First-principles data

rhombohedral Mo2Ru4IrAl (R-3m, rhombohedral); DFT-r2SCAN; crystallographic density D_x: 11.88 g/cm3; mean nearest-neighbour distance: 2.514 angstrom; a: 4.298 angstrom; lattice parameter c: 21.38 angstrom; average distance from the Ir site to its 14 nearest neighbors: 2.805 angstrom
Sc6BiSb2S3 (C2/m); DFT-r2SCAN; crystallographic density D_x: 5.267 g/cm3; mean nearest-neighbour distance: 2.707 angstrom; a: 6.736 angstrom; cell parameter along the b axis: 11.67 angstrom; lattice parameter c: 6.941 angstrom; cell angle beta (conventional cell): 108.9 deg